r2SCAN+rVV10 predicts that CsGa(SeO4)2 (R-3) has a heat of formation of -1.3 eV per atom.

r2SCAN, without spin-orbit coupling, over all directions gives SrMg2As2 (P-3m1) a me* of 0.39 m₀.